Computed values

Ca2PtZn [Amm2], (010) surface, 4.2 Å film | BLYP | γ_surf 0.69 J m⁻²